Compound; Case; Functional; Remark; Result
OH-terminated α-quartz SiO2(0001) (9.7 geminal silanols/nm²); etch step (*O)2Si(OH)2 + HF(g) + H2O(g) → (*O)SiF(OH)2 + *OH + H2O(g) (HF breaking the Si-O back bond, with H2O as the proton's relay), 1.44 nm² cell; r²SCAN+rVV10; this method missed its lab check on barriers; "intrinsic barrier from the adsorbed state 1.40 eV; apparent activation barrier relative to the separated reactants 0.32 eV; ETS − E_products(ads) 0.57 eV"
Mo(110) (clean surface); "reaction Mo(C6H6)2 → C12H11Mo* + H* (by C-H scission) at a full inhibitor layer of aniline (bound by aniline → C6H6N* + ½ H2; 2.6 per nm²), less one molecule per cell,, 1.54 nm² cell"; optB88-vdW//r²SCAN+rVV10; not checked against measurements; transition-state energy relative to the adsorbed state 0.27 eV
Cu(111) (clean surface); reaction SiH2I2 → SiHI2* + H*, 0.88 nm² cell; optB88-vdW//r²SCAN+rVV10; "r2SCAN+rVV10 missed its lab check on barriers; the adsorbed molecule has a nearly broken bond"; transition-state energy relative to the adsorbed state 1.31 eV
clean ruthenium (0001) surface; reaction TaCl5 → TaCl4* + Cl* (dissociative adsorption), 1.01 nm² cell; rev-vdW-DF2//r²SCAN+rVV10; r2SCAN+rVV10 missed its lab check on barriers; "forward reaction barrier from the adsorbed state 0.11 eV; relative energy of the transition state (zero = separated reactants) -3.36 eV; Ea,rev 0.03 eV; max(Ej − Ei) over all states i and later states j of the reaction path 0.11 eV"